Calculated properties

scandium formate (Sc(HCO₂)₃) (#167) by r2SCAN+rVV10 => K/G 2.28, longitudinal wave speed c_L 4.31 km s⁻¹, S-wave velocity V_S 2.27 km s⁻¹, average acoustic velocity 2.54 km s⁻¹, θ_Debye 342 K, κ_min 1.0 W/m·K
Ga₄IrRu₂ (#139) by r2SCAN (remark: metallic, and in good metals electrons carry most of the heat) => K/G 1.98, longitudinal wave speed c_L 5.53 km s⁻¹, S-wave velocity V_S 3.03 km s⁻¹, average acoustic velocity 3.38 km s⁻¹, θ_Debye 409 K, κ_min 1.1 W/m·K
BaIn2P2 (P63/mmc) by r2SCAN+rVV10 => K/G 1.59, longitudinal wave speed c_L 4.46 km s⁻¹, S-wave velocity V_S 2.61 km s⁻¹, average acoustic velocity 2.89 km s⁻¹, θ_Debye 284 K, κ_min 0.59 W/m·K
Ca₂O₅Te (#15) by r2SCAN => K/G 1.81, longitudinal wave speed c_L 6.40 km s⁻¹, S-wave velocity V_S 3.61 km s⁻¹, average acoustic velocity 4.02 km s⁻¹, θ_Debye 511 K, κ_min 1.4 W/m·K
Au₂CaLaZn₂ (#164) by r2SCAN (remark: metallic, and in good metals electrons carry most of the heat) => K/G 3.82, longitudinal wave speed c_L 3.12 km s⁻¹, S-wave velocity V_S 1.37 km s⁻¹, average acoustic velocity 1.55 km s⁻¹, θ_Debye 163 K, κ_min 0.41 W/m·K
ZnCr2Te4 (Fd-3m) by r2SCAN+rVV10 => K/G 2.06, longitudinal wave speed c_L 4.01 km s⁻¹, S-wave velocity V_S 2.18 km s⁻¹, average acoustic velocity 2.43 km s⁻¹, θ_Debye 244 K, κ_min 0.53 W/m·K
C₂Hf₂Nb (#15) by r2SCAN (remark: metallic, and in good metals electrons carry most of the heat) => K/G 1.49, longitudinal wave speed c_L 5.83 km s⁻¹, S-wave velocity V_S 3.47 km s⁻¹, average acoustic velocity 3.84 km s⁻¹, θ_Debye 471 K, κ_min 1.2 W/m·K
BaGeO₉Si₃ (#188) by r2SCAN => K/G 1.93, longitudinal wave speed c_L 7.55 km s⁻¹, S-wave velocity V_S 4.18 km s⁻¹, average acoustic velocity 4.65 km s⁻¹, θ_Debye 591 K, κ_min 1.6 W/m·K
CGe₂La₂Sc₂ (#139) by r2SCAN (remark: metallic, and in good metals electrons carry most of the heat) => K/G 1.41, longitudinal wave speed c_L 5.18 km s⁻¹, S-wave velocity V_S 3.13 km s⁻¹, average acoustic velocity 3.46 km s⁻¹, θ_Debye 362 K, κ_min 0.78 W/m·K
B₂F₃Gd₃O₆ (#15) by r2SCAN => K/G 2.43, longitudinal wave speed c_L 5.66 km s⁻¹, S-wave velocity V_S 2.92 km s⁻¹, average acoustic velocity 3.27 km s⁻¹, θ_Debye 430 K, κ_min 1.2 W/m·K
C₆H₁₃NO₄ (#13) by r2SCAN+rVV10 => K/G 1.90, longitudinal wave speed c_L 4.49 km s⁻¹, S-wave velocity V_S 2.50 km s⁻¹, average acoustic velocity 2.78 km s⁻¹, θ_Debye 398 K, κ_min 1.2 W/m·K
Mg4IrPtSn2 (P-6m2) by r2SCAN (remark: metallic, and in good metals electrons carry most of the heat) => K/G 2.01, longitudinal wave speed c_L 4.61 km s⁻¹, S-wave velocity V_S 2.52 km s⁻¹, average acoustic velocity 2.81 km s⁻¹, θ_Debye 312 K, κ_min 0.75 W/m·K
Sr5Ge2 (C2/c) by r2SCAN (remark: metallic, and in good metals electrons carry most of the heat) => K/G 1.65, longitudinal wave speed c_L 3.40 km s⁻¹, S-wave velocity V_S 1.97 km s⁻¹, average acoustic velocity 2.18 km s⁻¹, θ_Debye 193 K, κ_min 0.36 W/m·K
Ag2CdGeS4 (I-42m) by r2SCAN => K/G 3.78, longitudinal wave speed c_L 4.18 km s⁻¹, S-wave velocity V_S 1.85 km s⁻¹, average acoustic velocity 2.08 km s⁻¹, θ_Debye 218 K, κ_min 0.54 W/m·K
CoGe4 (I4/mmm) by r2SCAN (remark: metallic, and in good metals electrons carry most of the heat) => K/G 1.66, longitudinal wave speed c_L 5.09 km s⁻¹, S-wave velocity V_S 2.94 km s⁻¹, average acoustic velocity 3.27 km s⁻¹, θ_Debye 382 K, κ_min 0.94 W/m·K
CSeY₂ (#166) by r2SCAN => K/G 1.41, longitudinal wave speed c_L 6.03 km s⁻¹, S-wave velocity V_S 3.64 km s⁻¹, average acoustic velocity 4.03 km s⁻¹, θ_Debye 440 K, κ_min 1.0 W/m·K
IrPdSb (P21/m) by r2SCAN (remark: metallic, and in good metals electrons carry most of the heat) => K/G 2.97, longitudinal wave speed c_L 4.06 km s⁻¹, S-wave velocity V_S 1.96 km s⁻¹, average acoustic velocity 2.20 km s⁻¹, θ_Debye 251 K, κ_min 0.65 W/m·K
MgNb4O10 (P1) by r2SCAN => K/G 2.02, longitudinal wave speed c_L 7.17 km s⁻¹, S-wave velocity V_S 3.91 km s⁻¹, average acoustic velocity 4.36 km s⁻¹, θ_Debye 570 K, κ_min 1.6 W/m·K
NbTe₄Ti (#10) by r2SCAN+rVV10 (remark: metallic, and in good metals electrons carry most of the heat) => K/G 1.76, longitudinal wave speed c_L 2.93 km s⁻¹, S-wave velocity V_S 1.67 km s⁻¹, average acoustic velocity 1.85 km s⁻¹, θ_Debye 182 K, κ_min 0.38 W/m·K
AuGeSc (#216) by r2SCAN => K/G 2.36, longitudinal wave speed c_L 4.43 km s⁻¹, S-wave velocity V_S 2.30 km s⁻¹, average acoustic velocity 2.58 km s⁻¹, θ_Debye 282 K, κ_min 0.68 W/m·K
NbWMo3 (C2/m) by r2SCAN (remark: metallic, and in good metals electrons carry most of the heat) => K/G 2.22, longitudinal wave speed c_L 5.98 km s⁻¹, S-wave velocity V_S 3.17 km s⁻¹, average acoustic velocity 3.55 km s⁻¹, θ_Debye 418 K, κ_min 1.1 W/m·K
Ca2YPd9 (P4/mmm) by r2SCAN (remark: metallic, and in good metals electrons carry most of the heat) => K/G 3.02, longitudinal wave speed c_L 4.31 km s⁻¹, S-wave velocity V_S 2.06 km s⁻¹, average acoustic velocity 2.32 km s⁻¹, θ_Debye 268 K, κ_min 0.71 W/m·K
ordered Ba₀.₂₅Ca₀.₇₅Mg (#123) by r2SCAN (remark: metallic, and in good metals electrons carry most of the heat) => K/G 1.77, longitudinal wave speed c_L 4.27 km s⁻¹, S-wave velocity V_S 2.42 km s⁻¹, average acoustic velocity 2.70 km s⁻¹, θ_Debye 248 K, κ_min 0.48 W/m·K
BaVP (P4/nmm) by r2SCAN+rVV10 (remark: metallic, and in good metals electrons carry most of the heat) => K/G 2.47, longitudinal wave speed c_L 3.38 km s⁻¹, S-wave velocity V_S 1.73 km s⁻¹, average acoustic velocity 1.94 km s⁻¹, θ_Debye 193 K, κ_min 0.43 W/m·K